DFT results

cubic perovskite SrFeO3, Ru-for-Sr substitution (Ru_{Sr}), 1 out of 8
functional: HSE06
density of states within about 0.4 eV of the Fermi energy: 0.089 states/eV per atom
spin polarisation near the Fermi level: 99.87 %
total magnetic moment per cell: 34 Bohr magnetons
max. atomic spin moment m_s: 3.819 Bohr magnetons

rhombohedral PtAuBi2 (11-20) surface in R-3m, rhombohedral, t_film = 8.0 Å
functional: r2SCAN+rVV10
remark: doubtful: it includes the strain energy of another functional's geometry
surface energy γ: 0.90 J m⁻²